rhombohedral Hf2IrGa3 (R-3m) | DFT (PBEsol) | atomic volume: 16.1 Å³ per atom
Ti3GaC (Cmcm) | HISS | atomic volume: 13.7 Å³ per atom